[LDA] ScI3 in R-3, sheet, 4 layers: CBM depth below vacuum = 4.39 eV
[TPSS] Mo2WS6, Cr substituting for W (CrW) in a sheet, site fraction 1/4: CBM depth below vacuum = 4.59 eV
[HSE06+D3(BJ)] Ti2TeSe6 in C2/m, sheet, 2 layers: CBM depth below vacuum = 4.95 eV
[WC] SnPb3Se3Te(110) surface in P4mm, 9.4 Å thick film: CBM depth below vacuum = 3.79 eV
[rVV10] HgTeSe2 in C2/m, two-dimensional crystal, layer count 2: CBM depth below vacuum = 4.43 eV
[BEEF-vdW] Mo2S2SeTe, two-dimensional crystal (remark: doubtful): CBM depth below vacuum = 3.83 eV
[HSE] RbTlAu2I4 in I222, (001) surface, 8.7 Å film: CBM depth below vacuum = 2.76 eV
[r²SCAN] MoYN3(010) surface in Pmc21, 11.8 Å thick film: CBM depth below vacuum = 3.75 eV
[HISS+SOC] GaAl4As2Sb3 in Cm, (010) surface, 6.3 Å film: CBM depth below vacuum = 4.77 eV
[r²SCAN] CuYO3(100) surface in Pnma, 9.3 Å thick film: CBM depth below vacuum = 5.60 eV
[HISS] InHgCsCl6(11-20) surface in P312, 10.1 Å thick film: CBM depth below vacuum = 3.90 eV
[GGA-PBEsol] Pb2SeTe(100) surface in I41/amd, 15.7 Å thick film: CBM depth below vacuum = 3.97 eV